- Al₄Cr₃ [#139], (001)-plane biaxial strain: -0.8%: SCAN net magnetic moment 0.30 μB per atom
- CoCuSe₂ [#115], at the lattice parameters of MnCoSe₂: r2SCAN+rVV10 (remark: doubtful: it relaxed to a cell whose proportions differ from the given one's by over 8%) net magnetic moment 0.84 μB per atom
- Pd₃Pt₅Co₂Si₅ [#160]: PBEsol net magnetic moment 0.08 μB per atom
- V₂W₂STe₇ [#156], (0001)-plane biaxial strain: +2%: LAK net magnetic moment 0.17 μB per atom
- Cu₄NiPt₅ [#123]: LDA net magnetic moment 0.12 μB per atom
- Ca2MnS3 [P-3m1]: HSE06 (remark: not the ground state) net magnetic moment 0.83 μB per atom
- GaNiCoTa [#216], at the lattice parameters of TaCoNiAl: PBEsol net magnetic moment 0.00 μB per atom
- NiPdBa₂Sb₂ [#187]: r2SCAN net magnetic moment 0.08 μB per atom
- Zn₆NiMn [#139], at a pressure of 12 GPa: MGGAC net magnetic moment 0.00 μB per atom
- FePd₂Ni [#123], +2% biaxial strain in (001), no Poisson relaxation: HSE03 net magnetic moment 1.31 μB per atom
- CoAg4Cu3 [P3m1], -1.5% biaxial strain in the (10-10) plane: r2SCAN net magnetic moment 0.24 μB per atom
- Ga₆Mn₂Gd₃Lu [#12]: PBE+U net magnetic moment 0.00 μB per atom